Calculations on H_i near the interfaces of the HfO2/SiO2/Si(001) stack (1.4 Å into the amorphous SiO2 from interface 1, the upper (001) face of Si against SiO2, bonded to 2 Si at charge +1, bonded to 1 Si at charge -1) with r²SCAN (remark: one site in one model; shallow levels aren't counted; its rebonding leaves an atom further out short of a bond; its depth differs with its charge) yield an energetically favored charge state with E_F at the VBM of silicon of 1 e and a charge state of lowest formation energy at the Si conduction band minimum of -1 e.